DFT results

FeCu3Ni3 (I4mm) by EAM (force field) => arithmetic mean of the Voigt and Reuss shear moduli 63.23 GPa, Hill-averaged Young's modulus 165.3 GPa, stiffness matrix element C11 256.7 GPa, stiffness matrix element C12 53.73 GPa, stiffness matrix element C13 120.9 GPa, stiffness matrix element C33 182.1 GPa
BaRhIrSi2 (I-4m2) by SCAN (remark: doubtful: it includes the strain energy of another functional's geometry) => E_f -0.93 eV per atom
NiWSe4 (P2/c), -0.75% strain applied along the [100] axis by DFT (r2SCAN) => density of states within about 0.4 eV of the Fermi energy 0.627 states/eV per atom, E_strained − E_unstrained 0.267 meV/atom, σ_uniaxial (tensile > 0) -0.613 GPa
CuInSe2 (R-3m), -1.5% biaxial strain in the (0001) plane by DFT (r2SCAN) => density of states within about 0.2 eV of the Fermi energy 0.446 states/eV per atom, mean magnitude of the group velocity on the Fermi surface 4.415 10⁵ m/s, E_strained − E_unstrained 3.785 meV/atom, average in-plane stress (tensile positive) -2.082 GPa
Sr3Mo2Se7 (I4/mmm) by PET-OMat-S (machine-learned potential) => frequency of the lowest Γ-point optical mode (negative values denote imaginary frequencies) -47.33 cm⁻¹
Rh3Pt5 (I-4m2) by DFT-PBEsol => E_f -0.02 eV per atom
Rb4In4As3P (P1), constrained to the K4In4As3P lattice by hybrid DFT (HSE06) => average nearest-neighbor distance ⟨d_NN⟩ 2.881 Å, ⟨d⟩ from the Rb site to its 4 NNs 3.361 Å
Co2PtTiSi2 (P-4m2) by OFR2 => E_f -0.27 eV per atom
CdHg3S4 (P-43m), +3% (110) biaxial strain by MACE-MPA-0+D3(BJ) (machine-learned potential) => E_strained − E_unstrained 11.31 meV/atom, average in-plane stress (tensile positive) 2.352 GPa
Bi2AsTe (R-3m) by DFT (r2SCAN) => cell volume per atom 30.1 Å3/atom
SiO2 (P21/c) by PBEsol0 => theoretical energy band gap 8.21 eV [observed: SiO2 (hexagonal, P3121): band gap = 8.9 eV (direct)]
HfNb4C5 (R-3m) by SevenNet-l3i5 (machine-learned potential) => cell volume per atom 11.6 Å3/atom
WMo4Ni (P3m1) by DFT-PBEsol => cell volume per atom 14.9 Å3/atom
TiSn3S7Te (P3m1) by vdW-DF3-opt2 => density of states within about 0.4 eV of the Fermi energy 0.328 states/eV per atom
TaVO4 (Pmc21) by HSEsol => net spin moment 0.33 μ_B/atom
Ga4GeSb2Te (Cm) by SevenNet-0+D3(BJ) (machine-learned potential) => arithmetic mean of the Voigt and Reuss shear moduli 12.27 GPa, Hill-averaged Young's modulus 33.40 GPa, ω_max(Γ) of the simulation cell 230.3 cm⁻¹, energy relative to the I-42m ordering 11.91 meV/atom, Voigt-Reuss-Hill Poisson ratio ν_VRH 0.361, polycrystalline longitudinal sound velocity 3.230 km/s
EuZnBi (P6_3/mmc) by DFT (r2SCAN) => E_f -0.54 eV per atom
MgNi2O4 (I4_1/a), magnetic moments reversed on every other (001) plane by DFT-PBEsol => net spin moment 0.00 μ_B/atom
NOFCl2 (P2_1/c) by vdW-DF-C09 => theoretical energy band gap 1.85 eV
CdScRhPt (F-43m) by PET-MAD-S 1.6 (machine-learned potential) => cell volume per atom 16.7 Å3/atom
Ag2Se3 (Fdd2) by MACE-MPA-0 (machine-learned potential) (remark: without LO-TO splitting) => top zone-centre optical mode 203 cm⁻¹
WTi2Ge2Si4 (C2/m) by MS-B86bl (remark: doubtful: it includes the strain energy of another functional's geometry) => E_f -0.29 eV per atom
RbRuS2 (C2/c), P = 4.5 GPa by DFT (r2SCAN) (remark: doubtful: the average over energy may be far from the value at the Fermi level itself, and can even change the other way) => density of states within about 0.2 eV of the Fermi energy 0.556 states/eV per atom
SrMg2Sb2O8 (R-3), +1.5% (0001) biaxial strain by PET-MAD-S 1.6 (machine-learned potential) => cell volume per atom 13.6 Å3/atom